Compound & System & Method & Remark & Result \\
\hline
SiHF$_2$* → SiF$_2$* + H* on Ru(0001) & - & r²SCAN+rVV10//rev-vdW-DF2 & not checked against measurements & surface reaction energy ΔE, each adsorbate in its own cell -0.03 eV \\
a-SiO$_2$ with 4.1 F/nm² & reaction Mo(CO)6 → Mo(CO)5* + CO, 1.45 nm² cell & ωB97M-V//r²SCAN+rVV10 & not checked against measurements; one patch of a glass that a learned potential made; the slab has a lower form & adsorbed-product state energy with respect to the isolated reactants 0.71 eV; reaction energy to the fully separated products, referenced to the separated reactants 0.83 eV; product desorption energy 0.13 eV \\
SiH$_2$Cl$_2$* → SiH$_2$Cl* + Cl* on Mo(111) & - & rev-vdW-DF2 & not checked against measurements & surface reaction energy ΔE, each adsorbate in its own cell -2.18 eV \\
reaction Mo((CH3)3CN)2(HN(CH3)2)(NH2)* → Mo((CH3)3CN)2(NH2)* + HN(CH3)2* on Mo/N-terminated β-Mo2N(001) & - & RPBE//rev-vdW-DF2 & this method puts whole depositions too far uphill; the program warned about an electronic state & surface reaction energy ΔE, each adsorbate in its own cell -0.73 eV \\